{"compound": "VCrMnRu", "space_group": "F-43m", "method": "DFT-r2SCAN", "interband ε2 at 3 eV": 30, "interband ε2 at 5 eV": 11}
{"compound": "Y4Rh3Ga", "space_group": "Pmm2", "method": "DFT-r2SCAN", "interband ε2 at 3 eV": 14, "interband ε2 at 5 eV": 6.0}